## As6 Mg4 P1 V1 (Cm)
revM11 results
calculated band gap: 5.32 eV

## full-Heusler CrCo₂Al
DFT-LDA results
calculated band gap: 0.00 eV
experiment: band gap 0 eV (L2_1, metallic, no gap)

## Sc1 Si4 Ti1 Zr4 (P4/m)
DFT (PBEsol) results
calculated band gap: 0.00 eV

## magnesium orthogermanate (Imma), uniaxial strain ε = +1% along [001]
r2SCAN meta-GGA results
calculated band gap: 3.79 eV
experiment: Mg2GeO4 (spinel, Fd-3m): optical gap 5.1 eV (film, spectroscopic ellipsometry)

## BiAlF6 (R-3), at 12 GPa
PBEsol+D3 results
calculated band gap: 4.86 eV

## F2 H5 N1 (Imm2)
HSE06+D3 results
calculated band gap: 8.83 eV

## LiSn2I5 (C2), +2% uniaxial strain along [100], other dimensions held
GLLB-SC results
calculated band gap: 2.16 eV

## Be4 Hg1 S5 (I4̄m2), uniaxial strain ε = -1% along [110]
r2SCAN+D4 results
calculated band gap: 2.42 eV